the reaction N2H4* → NH2NH* + H* on Ru(0001) precovered with 2.9 PF3 per nm², 1.02 nm² cell by rev-vdW-DF2 -> N-H bond length in the transition state (breaking bond) 1.55 Å, ν_imag of the transition state (magnitude, slab frozen) 1098 cm^-1, transition-state net Bader charge of the adsorbate -0.10 e, ΔZPE‡ (forward) -0.27 eV